r2SCAN molecular dynamics gives one impact of a neutral 15 eV Ar atom on rearranged form of amorphous Al2O3 with F (incident along the normal, aimed at a point 0.1 Å from the highest atom, which is F, on a line that passes 0.07 Å from F 1.3 Å above the top and 0.98 Å from Al at the top, slab at 0 K, depths below the host's highest atom, negative above it) (remark: one trajectory, not a mean; a learned potential made the glass) an instantaneous separation r between the projectile and its nearest neighbour at 105.2 fs of 3.08 Å, an instantaneous separation r between the projectile and its nearest neighbour at 147.1 fs of 2.91 Å, an instantaneous separation r between the projectile and its nearest neighbour at 188.8 fs of 2.70 Å, an instantaneous separation r between the projectile and its nearest neighbour at 229.9 fs of 3.06 Å, an instantaneous separation r between the projectile and its nearest neighbour at 313.9 fs of 3.43 Å and an instantaneous separation r between the projectile and its nearest neighbour at 355.9 fs of 3.60 Å.

r2SCAN molecular dynamics predicts that one impact of a neutral 25 eV Ar atom on initially clean Si(100)-p(2×2) buckled-dimer surface with F at a coverage of 8.5 × 10¹⁴ cm⁻² (incident along the normal, aimed at a point 0.1 Å from the highest Si atom, on a line that passes 0.78 Å from F 1.4 Å above the top and 0.10 Å from Si at the top, slab at 0 K, depths below the host's highest atom, negative above it) (remark: one trajectory, not a mean) has an E_kin of the slab at 93.5 fs of 12.49 eV, an E_kin of the slab at 178.2 fs of 4.82 eV, an E_kin of the slab at 262.2 fs of 7.27 eV, an E_kin of the slab at 387.8 fs of 7.89 eV, an E_kin of the slab at 471.2 fs of 7.55 eV and an E_kin of the slab at 512.7 fs of 6.67 eV.

r2SCAN ΔSCF on r2SCAN+rVV10 geometries predicts that a C atom (bonded to 3 H and N; one of 6 alike) of intact adsorbed HfCp(NMe2)3 on amorphous SiO2 with 4.1 F per nm² (coverage 0.69 per nm²) (remark: its lab check passed, but had no case like this; one small patch, and a learned potential made the glass; the surface is metastable, as it has a lower form) has a BE(C 1s) relative to E_vac of the surface prior to adsorption (single-line experimental calibration) of 291.33 eV.

LC-ωPBE-D3(BJ)/SMD//B3LYP-D4 with no outer waters and a literature proton hydration energy gives Ge(C₂H₄NO₂)₂(OH)₂(aq) + H₂O = Ge(C₂H₄NO₂)₂(OH)₃⁻ + H⁺ (ligand, in any protonation state: glycinate) (remark: the same calculation in ωB97M-V/SMD missed its lab check; the method's mean absolute error on like measurements is 4.1 log units) a pK_a at 25 °C of 15.3.

HSE06 ΔSCF on r2SCAN geometries gives an O atom (neighbours Ga at 1.96 Å (which has 5 O), In at 2.15 Å (5 O), In at 2.21 Å (4 O), In at 2.31 Å (6 O); 2.65 Å from the defect) at an O vacancy holding one H (charge +1; as H on metal; the missing O was bonded to 2 In and 1 Ga; nearest metals Ga at 1.7 Å, In at 2.2 Å, In at 2.3 Å, In at 3.6 Å and In at 3.7 Å) in amorphous In-Ga-O with In:Ga = 1:1 (remark: not checked against measurements; a learned potential made the glass; without the cell's charged background, about 0.2 eV higher per unit of positive charge) an O 1s core-level binding energy shift relative to the O average in the defect-free film of 0.94 eV.

HSE06 hybrid DFT gives S on Ge's site in diamond-cubic Ge [Fd-3m] (in its lowest form at each charge) a shift of the defect formation energy on -1.5% hydrostatic volume change, q = +1, Fermi level pinned at the valence band maximum of 33 meV, a shift of the defect formation energy on +1.5% hydrostatic volume change, q = +1, Fermi level pinned at the valence band maximum of -35 meV, a formation energy shift for q = +1 at EF = EV under -2% in-plane biaxial strain on (001), energetically preferred orientation of 131 meV, a formation energy shift for q = +1 at EF = EV under +2% in-plane biaxial strain on (001), energetically preferred orientation of 93 meV, a ΔE_form (-1% strain, uniaxial stress ∥ [110], q = +1, EF at VBM, most stable orientation) of 74 meV and a ΔE_form (+1% strain, uniaxial stress ∥ [110], q = +1, EF at VBM, most stable orientation) of 19 meV.

DD-r2SCAN gives an Al-on-Ti substitution in anatase O₂Ti [I4₁/amd, #141] (net spin 2 μB at charge +1 and 1 μB at charge 0) (remark: the same atoms are lower as another defect; from an extrapolated curve; such barriers missed their lab check, and real ones can be far lower) a height of the crossing point above the initial-state minimum in the configuration coordinate diagram, electron capture at q = +1 of 0.56 eV and an electron capture barrier from Marcus theory (initial charge state +1) of 0.71 eV.

HISS gives missing O atom with Cl added, near the boundary of amorphous Al₂O₃ on amorphous SiO₂ (1.2 Å into the amorphous Al2O3 from interface 1) (remark: one site in one model; shallow levels aren't counted; includes a wider rearrangement of the stack) a stable defect charge at EF − EV = 0, with EV that of a-Al₂O₃ of 1 e and a q at EF = E_CBM of amorphous Al₂O₃ of -1 e.

RPBE gives cobalt cluster (n = 3) on a bare TaN(100) substrate in the distorted cubic phase (lowest form found, unreacted with the surface) (remark: the same calculation in r2SCAN+rVV10 missed its lab check; the intact adatom is only metastable; a soft, vacancy-free slab, unlike the real crystal) an Eb/n relative to isolated adatoms (positive = attractive) of 0.48 eV and an adatom detachment energy (one atom, final state an isolated adatom) of 0.79 eV.

rev-vdW-DF2 gives MoCl₄ on Si-terminated tetragonal MoSi₂(112) in the presence of preadsorbed iodine (5.6 × 10¹⁴ atoms/cm²) (1.24 nm² cell) (remark: this method missed its lab check on clean surfaces; the surface itself rearranges; the layer rearranges into a higher form than its reference, and a lower one may exist; the search may have missed a lower arrangement of the layer) an adsorption energy (negative values indicate binding) of -0.70 eV.

LAK on r2SCAN geometries predicts that a Ga atom (bonded to 4 O; 2.55 Å from the defect) at an O vacancy (charge +2; the missing O was bonded to 2 Ga and 1 Zn; nearest metals Ga at 1.8 Å, Zn at 2.5 Å, Ga at 2.6 Å, Ga at 2.7 Å and Ga at 3.4 Å) in amorphous Ga-Zn-O with Ga:Zn = 1:1 (remark: such values missed their lab check; a learned potential made the glass; includes a lasting rearrangement of the glass) has a gallium-71 quadrupolar coupling C_Q of 20.7 MHz.

HSE06 on r2SCAN geometries gives a Zn atom (bonded to 4 O; 2.29 Å from the defect) at an O vacancy (charge +2; the missing O was bonded to 1 Ga and 3 Zn; nearest metals Ga at 1.8 Å, Zn at 2.0 Å, Zn at 2.3 Å, Zn at 2.5 Å and Ga at 2.9 Å) in a-InGaZnO (In:Ga:Zn = 1:1:4) (remark: such values missed their lab check; a learned potential made the glass) a nuclear quadrupole coupling constant C_Q of ⁶⁷Zn of 29.4 MHz.

r2SCAN meta-GGA predicts that a single Ti impurity in OSG (SiCOH) with a CH3/Si ratio of 1 (charge +1, mean over cells' lowest sites) (remark: this method missed its lab check; the glass is a bond-switching model) has a separation of the titanium atom from its closest neighbor of 1.72 Å.

transition-state theory with Eckart tunneling on ωB97M-V//ωB97X-D3(BJ) gives the gas-phase oxidative addition Ir(CH2CHCH2)(CO)2 + H2O → IrH(CH2CHCH2)(OH)(CO)2 (remark: this method missed its lab check on rates; may be far slower at low pressure) a high-pressure-limit log₁₀(reaction efficiency per collision) at 100 °C of -24.5, a high-pressure-limit log₁₀(reaction efficiency per collision) at 200 °C of -20.3, a high-pressure-limit log₁₀(reaction efficiency per collision) at 300 °C of -17.5 and a high-pressure-limit log₁₀(reaction efficiency per collision) at 400 °C of -15.6.

r2SCAN meta-GGA gives a Ga atom (bonded to 5 O; to 4 O without the defect; 3.24 Å from the defect) at interstitial H (charge -1; as H on metal; nearest metals Ga at 1.6 Å, Ga at 1.8 Å, Ga at 2.8 Å, In at 3.0 Å and Ga at 3.2 Å) in amorphous In-Ga-Zn oxide (In:Ga:Zn = 1:2:1) (remark: such values missed their lab check; a learned potential made the glass; usually not the lowest form at this charge; the sign means little, as η is near 1) a gallium-71 quadrupolar coupling C_Q of 20.0 MHz and an electric field gradient asymmetry parameter of 0.97.

rev-vdW-DF2 with HSE06 band edges predicts that a Sr-on-Al substitution in Al₃GaP₄ [P4̄3m, #215] (an ordered alloy, with the pure elements as reservoirs) (remark: not converged with the cell's size; not checked against measurements) has an E_form (EF at midgap) of 2.02 eV and a stable charge state q at midgap EF of -1 e.

DD-RSH-CAM predicts that a Mn-on-Mg substitution in MgO₂Zn [Pmc2₁, #26] (an ordered alloy) has a shortest Mn–O separation, defect charge +3 of 1.68 Å, a distance of the Mn atom from the lattice site, charge +3 of 0.03 Å, a shortest Mn–O separation, defect charge +2 of 1.76 Å, a distance of the Mn atom from the lattice site, charge +2 of 0.07 Å, a shortest Mn–O separation, defect charge +1 of 1.85 Å and a distance of the Mn atom from the lattice site, charge +1 of 0.06 Å.

ωB97M-V//ωB97X-D3(BJ) gives the gas-phase dissociative ionization e⁻ + LaH(iPr)2 → La(iPr)2⁺ + H + 2 e⁻ (remark: not checked against measurements) a thermodynamic energy threshold E_thr at 0 K of 7.37 eV.

harmonic transition-state theory on r2SCAN+rVV10//rev-vdW-DF2 predicts that the reaction Si3H8* + Cl* → SiH3SiH2SiH2* + HCl* on Si-terminated NbSi2(10-12) precovered with 9.1 Cl per nm² (1.53 nm² cell) (remark: the same calculation in rev-vdW-DF2 missed its lab check on clean surfaces' barriers; the surface itself rearranges; the layer rearranges into a lower form than its reference; the layer rearranges into a higher form than its reference, and a lower one may exist; the layer has a lower arrangement that the search missed; the barrier may be too high, as the path starts above the reactants' lowest state; the search may have missed a lower arrangement of the layer; may include a further rebuilding of the surface) has a lg(k_rev/s⁻¹) at 300 °C, site-normalised, unit coverages of -7.5.

CCSD(T)//ωB97X-D3(BJ) gives gaseous Ta(OMe)3 (name: trimethoxotantalum) (remark: not checked against measurements) a vertical ionization potential of 5.87 eV and an ionization energy (adiabatic) of 5.78 eV.

r2SCAN on HSE06 geometries predicts that an O–N defect pair (O_P–N_P) in zinc blende GaP [F4̄3m, #216] (charge 0, spin 1/2, about Cs symmetry, nucleus: N with 4 Ga at 2.02 to 2.05 Å, part of the defect, 2.05 Å from the atom with the most spin) has a ¹⁴N nuclear quadrupole coupling constant of -0.35 MHz and a spin-up minus spin-down electron count in the atom's Voronoi cell of 0.080 electrons.

DD-PBE0 on HSE06 geometries gives a Sc–Cl defect pair (Sc_Si–Cl_C) in 4H-CSi (4H polytype, charge -1, spin 1/2, on the hexagonal site of C and the quasi-cubic site of Si, about C1 symmetry, nucleus: C with 4 Si at 1.88 to 1.89 Å, 4.38 Å from the atom with the most spin) an isotropic ¹³C hyperfine coupling constant of 23.4 MHz, an axial component b of the carbon-13 hyperfine tensor (A∥ = a + 2b) of 1.37 MHz and a spin-up minus spin-down electron count in the atom's Voronoi cell of 0.015 electrons.

PBEsol on r2SCAN+rVV10 geometries gives the perovskite phase of PbTiO₃ ((111) film at -2% biaxial strain, space group P1, pseudocubic axes a ≤ b ≤ c) (remark: this method missed its lab check; functionals give different space groups; one mode may be slightly unstable) an ε∞,aa of 7.66, a clamped-ion permittivity along the b axis of 7.63 and an optical permittivity ε∞ along c of 7.39.

r2SCAN molecular dynamics predicts that the recoil ejection of Hf from the surface of initially bare monoclinic HfO2(-111), then modified (O replaced by 2 Cl: 3.1 per nm²) (kick along the outward normal to the Hf atom, which has 4 Hf-O and 2 Hf-Cl bonds to the surface and lies 2.33 Å below the highest atom, 1.31 nm² cell at 0 K) (remark: not checked against measurements; may be off, as the trajectory didn't conserve energy well; it probably has to squeeze past another atom; from the kinematics of one elastic head-on hit from behind, so not a sputtering threshold) has a minimum He ion energy needed to transfer the threshold recoil energy of 252 eV, a minimum Ne ion energy needed to transfer the threshold recoil energy of 59.2 eV, a minimum Ar ion energy needed to transfer the threshold recoil energy of 36.2 eV, a minimum Kr ion energy needed to transfer the threshold recoil energy of 24.8 eV, a minimum Xe ion energy needed to transfer the threshold recoil energy of 22.1 eV and a threshold electron energy for knock-on ejection of 923 keV.